CuV2Te4 (Pm, No. 6) / r²SCAN / bulk modulus K: 51 GPa